Formula & Symmetry & System & Method & Remark & Expansion normal to the sheet [Å] \\
\hline
Al & Fm-3m & (111) cleavage with Bi replacing Al atoms at the fracture plane, 3.63 Bi per nm² or 1 per 4 primitive cells of the plane, neutral cell, cut between atomic planes 2.30 Å apart, with Bi in the crystal before cleaving & r2SCAN meta-GGA & the guests' form in the crystal is probably only metastable; estimated from the stress that remains & 0.44 \\